Calculated properties

## cristobalite-like GeSe2 (I-42d), interstitial platinum (Pt_i)
DD-RSH-CAM results
d_NN(Pt–Se) at q = +2: 2.43 Å
d_NN(Pt–Se) at q = +1: 2.49 Å
d_NN(Pt–Se) at q = 0: 2.38 Å
d_NN(Pt–Ge) at q = -2: 2.39 Å
d_NN(Pt–Ge) at q = -4: 2.38 Å